First-principles data

Calculations on an N atom (in C9H17HfN2; bonded to 2 C and Hf; one of 2 alike) of the adsorbed product of the step Si-H* + HfCp(NMe2)3 → Si-Hf(C5H5)(NMe2)2* + HNMe2 on Si(100)-(2×1), with one H on each dimer atom (coverage 0.85 per nm²) with PBEsol ΔSCF on r2SCAN+rVV10 geometries (remark: not checked against measurements; the product may have lower forms) yield a core-level N 1s binding-energy shift relative to N bonded to 2 C and Hf in gaseous HfCp(NMe2)3, a mean over 3 such atoms of -0.15 eV. Calculations on the Al_{Si}-F_{O} associate in Si2N2O [Cmc21] (charge 0, atom: N with 2 Si at 1.69 Å and 1 Al at 1.79 Å, 1.8 Å from the defect) with PBEsol ΔSCF on r2SCAN geometries (remark: such values missed their lab check) yield an EB(N 1s) − EB(N 1s, perfect crystal) of -0.70 eV. With r2SCAN ΔSCF on r2SCAN+rVV10 geometries, we obtain for an N atom (bonded to 2 H and C, and to Cu of the surface) of intact adsorbed aniline on adsorbate-free Cu (100) facet (adsorbed at an areal density of 0.99/nm²) (remark: not checked against measurements) a core-level N 1s binding-energy shift (relative to N bonded to 2 H and C in gaseous aniline, after adding the adsorbate-free surface's work function) of -0.11 eV, an initial-state part of the N 1s shift (relative to N bonded to 2 H and C in gaseous aniline, after adding the adsorbate-free surface's work function) of 2.53 eV and a final-state (screening) part of the N 1s shift (relative to N bonded to 2 H and C in gaseous aniline, after adding the adsorbate-free surface's work function) of -2.64 eV. Calculations on an N atom (bonded to 4 Ga at 1.93 to 1.97 Å; 3.2 Å from the defect's centre; 3.6 Å into the GaN from the interface at the N face (000-1) of GaN) at an N vacancy (charge +1; 3.6 Å into the GaN from the interface at the N face (000-1) of GaN) in a stack of epitaxial Al0.25Ga0.75N constrained to the in-plane lattice of its GaN(0001) substrate with r2SCAN ΔSCF on HSE06 geometries (remark: atoms' shifts narrowly missed their lab check; one small model of the interface; the alloy is an ordered stand-in) yield a N 1s core-level shift relative to the mean binding energy inside defect-free GaN of 0.37 eV. Calculations on an N atom (in C6H16HfN2; bonded to 2 C and Hf) of the adsorbed product of the step O-H* + O-Hf(NEtMe)3* → (O)2Hf(NEtMe)2* + HNEtMe (earlier: Hf(NEtMe)4 binds at O-H and loses NEtMe as HNEtMe) on amorphous InGaZnO4 with a surface OH density of 6.9 nm⁻² (adsorbed at an areal density of 0.86/nm²) with HSE06 ΔSCF on r2SCAN+rVV10 geometries (remark: not checked against measurements; one small patch, and a learned potential made the glass; the surface is metastable, as it has a lower form; the product may have lower forms) yield a binding-energy offset of the N 1s photoemission line from that of N bonded to one Hf and 2 C in Hf(NMeEt)4 gas of 0.16 eV. Calculations on an N atom (in C3H8HfN; bonded to 2 C and Hf) of the adsorbed product of the step O-H* + (O)2Hf(NEtMe)2* → (O)3Hf(NEtMe)* + HNEtMe (earlier: Hf(NEtMe)4 binds at O-H and loses NEtMe as HNEtMe, then the grafted group loses NEtMe as HNEtMe to another O-H) on HfO2(-111) (monoclinic, hydroxylated, 2.3 terminal OH nm⁻² + 2.3 bridging OH nm⁻²) (adsorbed at an areal density of 0.76/nm²) with HSE06 ΔSCF on r2SCAN+rVV10 geometries (remark: not checked against measurements; the product may have lower forms) yield a binding-energy offset of the N 1s photoemission line from that of N bonded to one Hf and 2 C in Hf(NMeEt)4 gas of 0.10 eV. With PBEsol ΔSCF on r2SCAN+rVV10 geometries, we obtain for an N atom (bonded to H, C and N; donating an H bond to O) of intact adsorbed 1,2,4-triazole on hydroxylated monoclinic ZrO2(-111), with 4.5 bridging OH per nm² (coverage 0.75 per nm²) (remark: not checked against measurements) a core-level N 1s binding-energy shift (relative to N bonded to H, C and N in gaseous triazole) of -1.50 eV. With PBEsol ΔSCF on r2SCAN+rVV10 geometries, we obtain for an N atom (in C8H20N2Ti; bonded to 2 C and Ti; one of 2 alike) of the adsorbed product of the step O-H* + O-Ti(NEt2)3* → (O)2Ti(NEt2)2* + HNEt2 (earlier: Ti(NEt2)4 binds at O-H and loses NEt2 as HNEt2) on hydroxylated anatase TiO2(001), with 4.7 terminal OH per nm² (coverage 0.78 per nm²) (remark: not checked against measurements; the real surface's full reconstruction is left out; the product may have lower forms) a core-level N 1s binding-energy shift (relative to N bonded to 2 C and Ti in gaseous Ti(NEt2)4) of 0.52 eV. With r2SCAN ΔSCF, we obtain for an N atom (bonded to 4 Ti at 1.99 to 2.19 Å; 3.6 Å from the defect's centre; in the electrode's outer plane) at interstitial O (2.5 Å into the monoclinic ZrO2(010) from the electrode's outer plane) in a stack of m-phase ZrO2(010) film between TiN(001) contacts with 5.5 added oxygen atoms per square nanometer (remark: atoms' shifts narrowly missed their lab check; one small model of the interface; includes a wider rearrangement of the stack; atoms move off their sites) a defect-induced shift in the N 1s binding energy of the same atom of -0.49 eV. Calculations on an N atom (in C11H24N3Zr; bonded to 2 C and Zr; N-C 1.44 to 1.45 Å, N-Zr 2.04 Å) of reacted ZrCp(NMe2)3 (turned into C11H24N3Zr (with H from the slab, on O)) on amorphous SiO2 with a surface OH density of 4.1 nm⁻² (adsorbed at an areal density of 0.69/nm²) with PBEsol ΔSCF on r2SCAN+rVV10 geometries (remark: not checked against measurements; one small patch, and a learned potential made the glass; the surface is metastable, as it has a lower form; other products may be lower) yield a ΔEB(N 1s) referenced to the mean of 3 N atoms bonded to 2 C and Zr in gas-phase CpZr(NMe2)3 of 0.17 eV. Calculations on the Ge_{La}-N_{O} associate in hexagonal La2O3 [P-3m1] (charge +2, on the O site with 4 La at 2.37 to 2.45 Å, atom: N with 1 O at 1.52 Å, 1 Ge at 1.86 Å and 2 La at 2.59 to 2.60 Å, part of the defect) with HSE06 ΔSCF on r2SCAN geometries (remark: such values missed their lab check) yield a N 1s core-level binding energy shift relative to substitutional N on the O site in charge state -1 of 3.92 eV. Calculations on an N atom (bonded to 1 H at 1.01 Å and 2 Si at 1.72 to 1.74 Å; bonded to the added H; 4.5 Å into the amorphous Si3N4 from the interface) at interstitial H (charge +1; 4.2 Å into the amorphous Si3N4 from the interface) in a stack of Si3N4 layer on the (001) surface of silicon with r2SCAN ΔSCF on HSE06 geometries (remark: atoms' shifts narrowly missed their lab check; one small model of the interface) yield a defect-induced shift in the N 1s binding energy of the same atom of 0.63 eV. With PBEsol ΔSCF on HSE06 geometries, we obtain for an N atom (bonded to 1 Si at 1.70 Å and 3 Ga at 2.03 to 2.08 Å; bonded to the added Si; 1.3 Å into the GaN from the interface at the Ga face (0001) of GaN) at a Ga dangling bond (backed by three N) with Si in place of the Ga (charge +2; 1.3 Å into the GaN from the interface at the Ga face (0001) of GaN) in a stack of GaN capped with SiO2 on its polar surfaces (remark: atoms' shifts narrowly missed their lab check; one small model of the interface) a defect-induced shift in the N 1s binding energy of the same atom of 1.67 eV, an initial-state contribution to the N 1s core-level shift relative to the same atom without the defect of 1.62 eV and a final-state component of the N 1s CLS vs. the same atom in the defect-free cell of 0.05 eV. With PBEsol ΔSCF on r2SCAN geometries, we obtain for interstitial Mo in wurtzite GaN [P63mc] (charge +4, atom: N with 1 Mo at 1.75 Å and 3 Ga at 2.03 to 2.21 Å, 1.8 Å from the defect) (remark: such values missed their lab check) an EB(N 1s) − EB(N 1s, perfect crystal) of 2.68 eV. Calculations on an N atom (bonded to 2 Si at 1.72 Å and 1 Ga at 1.90 Å; 2.8 Å from the defect's centre; 1.2 Å into the amorphous Si3N4 from the interface at the metal face (0001) of Al0.25Ga0.75N) at an N dangling bond (backed by two Si and one Ga) (charge 0; spin moment 1 μB; 1.3 Å into the amorphous Si3N4 from the interface at the metal face (0001) of Al0.25Ga0.75N) in a stack of Al0.25Ga0.75N capped with Si3N4 on its polar surfaces with r2SCAN ΔSCF on HSE06 geometries (remark: atoms' shifts narrowly missed their lab check; one small model of the interface; the mean of any spin-split line; the carrier is trapped on other atoms nearby; includes this model's interface dipole) yield a N 1s core-level shift relative to the mean binding energy inside defect-free Al0.25Ga0.75N of -0.50 eV. Calculations on an N atom (bonded to 2 C and Ta) of intact adsorbed Ta(NtBu)(NEt2)3 on bare β-Si3N4(0001) (coverage 0.67 per nm²) with HSE06 ΔSCF on r2SCAN+rVV10 geometries (remark: not checked against measurements; the surface is metastable, as it has a lower form) yield a N 1s core-level shift relative to N bonded to 2 C and Ta in gas-phase Ta(NtBu)(NEt2)3 of 1.38 eV.